* Zn_Ir in a-Ir₄₅Ta₅₅, averaged over the different sites: RPBE on r²SCAN geometries (remark: not checked against measurements; a learned potential made the glass; only 2 sites gave a value; sites were chosen for an easy hop of the host's atom) binding energy to a neighboring Ir vacancy (positive = attractive) -0.15 eV, migration barrier into a neighboring Ir vacancy 0.74 eV